[DFT-r2SCAN] Cd8Cs8F48In7Mn [P-1]: cell volume per atom = 18 Å3/atom
[r²SCAN+rVV10] AgCa3Cu [P2_1/m]: ΔEf = -0.1 eV atom⁻¹
[DFT-r2SCAN] Na5O4Y [Pbca]: bulk modulus = 52 GPa
[r²SCAN+rVV10] F6RbSb [R-3]: volumetric mass density = 4.35 g/cm3, energy relative to competing phases = -271 meV atom⁻¹, cohesive energy Ec = 3.95 eV atom⁻¹
[DFT-r2SCAN] Co3Mg2O8 [R-3m]: volumetric mass density = 4.66 g/cm3, energy relative to competing phases = 25 meV atom⁻¹, cohesive energy Ec = 4.79 eV atom⁻¹
[DFT-r2SCAN] CaO4Y2 [Fd-3m]: bulk modulus = 120 GPa
[DFT-r2SCAN] N6WZr3 [Cmc2_1]: electron density-of-states effective mass = 1.75 mₑ, density of states effective mass of holes mdh = 4.28 mₑ, closest approach in energy of the next band to the lowest conduction band in the vicinity of the CBM = 0.42 eV, lightest principal electron mass = 0.81 mₑ, heaviest principal electron mass = 2.08 mₑ, absolute CBM offset between spin channels = 0.00 eV
[an optimally tuned hybrid (PBE-based, with a spin-orbit correction)] 2H delafossite CuGaO2: calculated band gap indirectness (E_dir − Eg) from the optimally tuned hybrid = 1.36 eV
[r²SCAN+U] O4VZr [I4_1/a]: ΔEf = -3.1 eV atom⁻¹
[r²SCAN, of the electrons alone, at long wavelengths] BeCa2O7Si2 [P-42_1m]: n_max − n_min = 0.013, refractive index (RI) = 1.689; vs experiment: refractive index 1.664 (gugiaite, at 589 nm, single value)
[DFT-r2SCAN] Ba3Sc2O5F2 [I4/mmm], neutral O vacancy: total magnetic moment change ΔM upon vacancy formation = 0.00 Bohr magnetons
[DFT-r2SCAN] TaVB3 [Cmcm], dilute Ag solute: solution enthalpy ΔH_sol of silver = 2.82 eV, Ag dissolution enthalpy under solute-saturated conditions = 2.82 eV, change in crystal volume on incorporating a single silver impurity = 4.8 Å³